{"compound": "Ba4Sr8Mg3In", "space_group": "I4mm, No. 107", "method": "HSE", "mean density of states in a window of roughly ±0.4 eV centred on EF [states/eV per atom]": 0.908}